{"formula": "RhSiTi", "sg": "Pnma", "case": "r2SCAN cell and atomic positions, with c > a > b", "xc": "PBEsol", "ballistic conductance per area (across the (001) plane) [×10¹⁵ S/m²]": 0.542, "ballistic conductance per area (across the (100) plane) [×10¹⁵ S/m²]": 0.411, "ballistic conductance per area (across the (010) plane) [×10¹⁵ S/m²]": 0.504, "ballistic conductance per area (across the (110) plane) [×10¹⁵ S/m²]": 0.471, "ballistic conductance per area (across the (101) plane) [×10¹⁵ S/m²]": 0.489, "ballistic conductance per area (across the (011) plane) [×10¹⁵ S/m²]": 0.521}
{"formula": "CaIn₂Pt", "sg": "Cmcm", "case": "r2SCAN-relaxed structure, a < c < b", "xc": "PBEsol", "ballistic conductance per area (across the (111) plane) [×10¹⁵ S/m²]": 0.495}
{"formula": "Rh₅Ti₃", "sg": "Pbam", "case": "DFT-r2SCAN optimised structure, c_0 < a_0 < b_0", "xc": "HSE06", "ballistic conductance per area (across the (001) plane) [×10¹⁵ S/m²]": 0.405, "ballistic conductance per area (across the (100) plane) [×10¹⁵ S/m²]": 0.339, "ballistic conductance per area (across the (010) plane) [×10¹⁵ S/m²]": 0.431, "ballistic conductance per area (across the (110) plane) [×10¹⁵ S/m²]": 0.359, "ballistic conductance per area (across the (101) plane) [×10¹⁵ S/m²]": 0.375, "ballistic conductance per area (across the (011) plane) [×10¹⁵ S/m²]": 0.408}
{"formula": "Sr", "sg": "Im3̄m", "case": "crystal structure from r2SCAN", "xc": "HSE06", "ballistic conductance per area (across the (001) plane) [×10¹⁵ S/m²]": 0.359, "ballistic conductance per area (across the (110) plane) [×10¹⁵ S/m²]": 0.340, "ballistic conductance per area (across the (111) plane) [×10¹⁵ S/m²]": 0.328}
{"formula": "Ta4N5", "sg": "I4/m", "case": "r2SCAN structure", "xc": "HSE06", "ballistic conductance per area (across the (001) plane) [×10¹⁵ S/m²]": 0.736, "ballistic conductance per area (across the (100) plane) [×10¹⁵ S/m²]": 0.222, "ballistic conductance per area (across the (110) plane) [×10¹⁵ S/m²]": 0.230, "ballistic conductance per area (across the (101) plane) [×10¹⁵ S/m²]": 0.665, "ballistic conductance per area (across the (111) plane) [×10¹⁵ S/m²]": 0.612}
{"formula": "Mo3Re2C", "sg": "P4132", "case": "r2SCAN structure", "xc": "PBEsol", "ballistic conductance per area (across the (001) plane) [×10¹⁵ S/m²]": 0.404, "ballistic conductance per area (across the (110) plane) [×10¹⁵ S/m²]": 0.382, "ballistic conductance per area (across the (111) plane) [×10¹⁵ S/m²]": 0.385}
{"formula": "hexagonal ReB2", "sg": "P63/mmc", "xc": "r²SCAN with spin–orbit coupling", "remark": "not checked against measurements", "ballistic conductance per area (across the (0001) plane) [×10¹⁵ S/m²]": 0.892, "ballistic conductance per area (across the (10-10) plane) [×10¹⁵ S/m²]": 0.465, "ballistic conductance per area (across the (11-20) plane) [×10¹⁵ S/m²]": 0.457, "ballistic conductance per area (across the (10-11) plane) [×10¹⁵ S/m²]": 0.573, "ballistic conductance per area (mean over all planes) [×10¹⁵ S/m²]": 0.676}
{"formula": "La2Ni5C3", "sg": "P4/mbm", "case": "r2SCAN structure", "xc": "HSE06", "ballistic conductance per area (across the (001) plane) [×10¹⁵ S/m²]": 0.0982, "ballistic conductance per area (across the (100) plane) [×10¹⁵ S/m²]": 0.0979, "ballistic conductance per area (across the (110) plane) [×10¹⁵ S/m²]": 0.0887, "ballistic conductance per area (across the (101) plane) [×10¹⁵ S/m²]": 0.105, "ballistic conductance per area (across the (111) plane) [×10¹⁵ S/m²]": 0.104}
{"formula": "Cu₄InY", "sg": "F4̄3m", "case": "crystal structure from r2SCAN", "xc": "r2SCAN", "remark": "its Fermi surface is small, so slight doping could change this greatly", "ballistic conductance per area (across the (001) plane) [×10¹⁵ S/m²]": 0.0284, "ballistic conductance per area (across the (110) plane) [×10¹⁵ S/m²]": 0.0296, "ballistic conductance per area (across the (111) plane) [×10¹⁵ S/m²]": 0.0298}
{"formula": "Ni₃Si₅Y₂", "sg": "Ibam", "case": "DFT-r2SCAN optimised structure, c_0 < a_0 < b_0", "xc": "LAK", "ballistic conductance per area (across the (001) plane) [×10¹⁵ S/m²]": 0.357, "ballistic conductance per area (across the (100) plane) [×10¹⁵ S/m²]": 0.246, "ballistic conductance per area (across the (010) plane) [×10¹⁵ S/m²]": 0.319, "ballistic conductance per area (across the (110) plane) [×10¹⁵ S/m²]": 0.282, "ballistic conductance per area (across the (101) plane) [×10¹⁵ S/m²]": 0.329, "ballistic conductance per area (across the (011) plane) [×10¹⁵ S/m²]": 0.356}
{"formula": "Pt₂Si₂Y", "sg": "I4/mmm", "case": "crystal structure from r2SCAN", "xc": "PBEsol", "ballistic conductance per area (across the (001) plane) [×10¹⁵ S/m²]": 0.734, "ballistic conductance per area (across the (100) plane) [×10¹⁵ S/m²]": 0.625, "ballistic conductance per area (across the (110) plane) [×10¹⁵ S/m²]": 0.613, "ballistic conductance per area (across the (101) plane) [×10¹⁵ S/m²]": 0.661, "ballistic conductance per area (across the (111) plane) [×10¹⁵ S/m²]": 0.633}
{"formula": "B₂CLaRh₂", "sg": "I4/mmm", "case": "crystal structure from r2SCAN", "xc": "r²SCAN with spin–orbit coupling", "ballistic conductance per area (across the (001) plane) [×10¹⁵ S/m²]": 0.419, "ballistic conductance per area (across the (100) plane) [×10¹⁵ S/m²]": 0.569, "ballistic conductance per area (across the (110) plane) [×10¹⁵ S/m²]": 0.555, "ballistic conductance per area (across the (101) plane) [×10¹⁵ S/m²]": 0.547, "ballistic conductance per area (across the (111) plane) [×10¹⁵ S/m²]": 0.546}
{"formula": "tetragonal Ni₃Ta", "xc": "TASK", "remark": "not checked against measurements", "ballistic conductance per area (across the (001) plane) [×10¹⁵ S/m²]": 0.516, "ballistic conductance per area (across the (100) plane) [×10¹⁵ S/m²]": 0.551, "ballistic conductance per area (across the (110) plane) [×10¹⁵ S/m²]": 0.599, "ballistic conductance per area (across the (101) plane) [×10¹⁵ S/m²]": 0.544, "ballistic conductance per area (across the (111) plane) [×10¹⁵ S/m²]": 0.590, "ballistic conductance per area (mean over all planes) [×10¹⁵ S/m²]": 0.560}
{"formula": "NaSi₆", "sg": "Cmcm", "case": "structure optimized with r2SCAN, axes chosen so that c > b > a", "xc": "LAK", "ballistic conductance per area (across the (111) plane) [×10¹⁵ S/m²]": 0.422}
{"formula": "La5Pb3P", "sg": "P63/mcm", "case": "r2SCAN structure", "xc": "r2SCAN", "remark": "its Fermi surface is small, so slight doping could change this greatly", "ballistic conductance per area (across the (0001) plane) [×10¹⁵ S/m²]": 0.0276, "ballistic conductance per area (across the (10-10) plane) [×10¹⁵ S/m²]": 0.0236, "ballistic conductance per area (across the (11-20) plane) [×10¹⁵ S/m²]": 0.0238, "ballistic conductance per area (across the (10-11) plane) [×10¹⁵ S/m²]": 0.0264}
{"formula": "LaNi", "sg": "Cmcm", "case": "r2SCAN-relaxed structure, a < c < b", "xc": "r2SCAN", "ballistic conductance per area (across the (111) plane) [×10¹⁵ S/m²]": 0.709}
{"formula": "K", "sg": "Im-3m", "case": "r2SCAN structure", "xc": "HSE06", "ballistic conductance per area (across the (001) plane) [×10¹⁵ S/m²]": 0.328, "ballistic conductance per area (across the (110) plane) [×10¹⁵ S/m²]": 0.327, "ballistic conductance per area (across the (111) plane) [×10¹⁵ S/m²]": 0.327}
{"formula": "ScRh3B", "sg": "Pm-3m", "case": "r2SCAN structure", "xc": "HSE06", "ballistic conductance per area (across the (001) plane) [×10¹⁵ S/m²]": 0.546, "ballistic conductance per area (across the (110) plane) [×10¹⁵ S/m²]": 0.518, "ballistic conductance per area (across the (111) plane) [×10¹⁵ S/m²]": 0.538}
{"formula": "Heusler PbPd₂Y", "sg": "Fm3̄m", "case": "crystal structure from r2SCAN", "xc": "PBEsol", "remark": "the lattice has imaginary phonons at 295 K in one or more functionals", "ballistic conductance per area (across the (001) plane) [×10¹⁵ S/m²]": 0.570, "ballistic conductance per area (across the (110) plane) [×10¹⁵ S/m²]": 0.567, "ballistic conductance per area (across the (111) plane) [×10¹⁵ S/m²]": 0.580}
{"formula": "Ga₂NiSc", "sg": "Cmcm", "case": "r2SCAN-relaxed structure, a < c < b", "xc": "r2SCAN", "ballistic conductance per area (across the (001) plane) [×10¹⁵ S/m²]": 0.391, "ballistic conductance per area (across the (100) plane) [×10¹⁵ S/m²]": 0.579, "ballistic conductance per area (across the (010) plane) [×10¹⁵ S/m²]": 0.400, "ballistic conductance per area (across the (110) plane) [×10¹⁵ S/m²]": 0.563, "ballistic conductance per area (across the (101) plane) [×10¹⁵ S/m²]": 0.545, "ballistic conductance per area (across the (011) plane) [×10¹⁵ S/m²]": 0.437}
{"formula": "fcc Ir", "sg": "Fm3̄m", "case": "crystal structure from r2SCAN", "xc": "r2SCAN", "ballistic conductance per area (across the (001) plane) [×10¹⁵ S/m²]": 2.02, "ballistic conductance per area (across the (110) plane) [×10¹⁵ S/m²]": 2.01, "ballistic conductance per area (across the (111) plane) [×10¹⁵ S/m²]": 1.89}
{"formula": "Cu3Au-type InMg₃", "xc": "TASK", "remark": "not checked against measurements", "ballistic conductance per area (across the (001) plane) [×10¹⁵ S/m²]": 0.660, "ballistic conductance per area (across the (110) plane) [×10¹⁵ S/m²]": 0.672, "ballistic conductance per area (across the (111) plane) [×10¹⁵ S/m²]": 0.669, "ballistic conductance per area (mean over all planes) [×10¹⁵ S/m²]": 0.670}
{"formula": "LaIr5", "sg": "P6/mmm", "case": "r2SCAN structure", "xc": "r²SCAN with spin–orbit coupling", "ballistic conductance per area (across the (0001) plane) [×10¹⁵ S/m²]": 0.921, "ballistic conductance per area (across the (10-10) plane) [×10¹⁵ S/m²]": 0.583, "ballistic conductance per area (across the (11-20) plane) [×10¹⁵ S/m²]": 0.591, "ballistic conductance per area (across the (10-11) plane) [×10¹⁵ S/m²]": 0.806}
{"formula": "Zr5Sb3As", "sg": "P63/mcm", "case": "r2SCAN structure", "xc": "r²SCAN with spin–orbit coupling", "ballistic conductance per area (across the (0001) plane) [×10¹⁵ S/m²]": 0.463, "ballistic conductance per area (across the (10-10) plane) [×10¹⁵ S/m²]": 0.334, "ballistic conductance per area (across the (11-20) plane) [×10¹⁵ S/m²]": 0.336, "ballistic conductance per area (across the (10-11) plane) [×10¹⁵ S/m²]": 0.431}
{"formula": "Lu4Ru7Ge6", "sg": "Im-3m", "case": "r2SCAN structure", "xc": "HSE06", "ballistic conductance per area (across the (001) plane) [×10¹⁵ S/m²]": 0.287, "ballistic conductance per area (across the (110) plane) [×10¹⁵ S/m²]": 0.309, "ballistic conductance per area (across the (111) plane) [×10¹⁵ S/m²]": 0.321}
{"formula": "Nb", "sg": "Im-3m", "case": "r2SCAN structure", "xc": "r2SCAN", "ballistic conductance per area (across the (001) plane) [×10¹⁵ S/m²]": 1.93, "ballistic conductance per area (across the (110) plane) [×10¹⁵ S/m²]": 1.87, "ballistic conductance per area (across the (111) plane) [×10¹⁵ S/m²]": 1.87}
{"formula": "In₉Ni₄Y₁₁", "sg": "Cmmm", "case": "DFT-r2SCAN optimised structure, c_0 < a_0 < b_0", "xc": "PBEsol", "ballistic conductance per area (across the (001) plane) [×10¹⁵ S/m²]": 0.383, "ballistic conductance per area (across the (100) plane) [×10¹⁵ S/m²]": 0.193, "ballistic conductance per area (across the (010) plane) [×10¹⁵ S/m²]": 0.168, "ballistic conductance per area (across the (110) plane) [×10¹⁵ S/m²]": 0.188, "ballistic conductance per area (across the (101) plane) [×10¹⁵ S/m²]": 0.378, "ballistic conductance per area (across the (011) plane) [×10¹⁵ S/m²]": 0.381}
{"formula": "Mo₆S₈Sb", "sg": "R3̄", "case": "crystal structure from r2SCAN", "xc": "r²SCAN with spin–orbit coupling", "ballistic conductance per area (across the (0001) plane) [×10¹⁵ S/m²]": 0.230, "ballistic conductance per area (across the (10-10) plane) [×10¹⁵ S/m²]": 0.126, "ballistic conductance per area (across the (11-20) plane) [×10¹⁵ S/m²]": 0.124, "ballistic conductance per area (across the (10-11) plane) [×10¹⁵ S/m²]": 0.169}
{"formula": "AuLi₂Sb", "sg": "F4̄3m", "case": "crystal structure from r2SCAN", "xc": "HSE06", "remark": "its Fermi surface is small, so slight doping could change this greatly; the lattice has imaginary phonons at 295 K in one or more functionals", "ballistic conductance per area (across the (001) plane) [×10¹⁵ S/m²]": 0.0161, "ballistic conductance per area (across the (110) plane) [×10¹⁵ S/m²]": 0.0158, "ballistic conductance per area (across the (111) plane) [×10¹⁵ S/m²]": 0.0151}
{"formula": "Sn₃Ti₂", "sg": "Cmce", "case": "r2SCAN-relaxed structure, a < c < b", "xc": "r2SCAN", "ballistic conductance per area (across the (001) plane) [×10¹⁵ S/m²]": 0.259, "ballistic conductance per area (across the (100) plane) [×10¹⁵ S/m²]": 0.221, "ballistic conductance per area (across the (010) plane) [×10¹⁵ S/m²]": 0.162, "ballistic conductance per area (across the (110) plane) [×10¹⁵ S/m²]": 0.217, "ballistic conductance per area (across the (101) plane) [×10¹⁵ S/m²]": 0.241, "ballistic conductance per area (across the (011) plane) [×10¹⁵ S/m²]": 0.256}
{"formula": "Ga₄Ti₂Zr", "sg": "I4/mmm", "case": "crystal structure from r2SCAN", "xc": "r2SCAN", "ballistic conductance per area (across the (001) plane) [×10¹⁵ S/m²]": 0.743, "ballistic conductance per area (across the (100) plane) [×10¹⁵ S/m²]": 0.469, "ballistic conductance per area (across the (110) plane) [×10¹⁵ S/m²]": 0.444, "ballistic conductance per area (across the (101) plane) [×10¹⁵ S/m²]": 0.628, "ballistic conductance per area (across the (111) plane) [×10¹⁵ S/m²]": 0.585}
{"formula": "Au₂La", "sg": "P6/mmm", "case": "crystal structure from r2SCAN", "xc": "PBEsol", "remark": "the lattice has imaginary phonons at 295 K in one or more functionals", "ballistic conductance per area (across the (0001) plane) [×10¹⁵ S/m²]": 0.467, "ballistic conductance per area (across the (10-10) plane) [×10¹⁵ S/m²]": 0.641, "ballistic conductance per area (across the (11-20) plane) [×10¹⁵ S/m²]": 0.656, "ballistic conductance per area (across the (10-11) plane) [×10¹⁵ S/m²]": 0.589}